First-principles data

Within GGA-PBEsol, Ge substituting for Si (11-fold site) in Ti2Pd3Si2 [R3m] (25% Ge) is found to have a lattice constant a of 4.194 Å, a unit cell dimension c of 21.40 Å, an average of the 11 shortest interatomic distances from the doping site of 2.825 Å and a relative change in volume per atom of 0.799 %.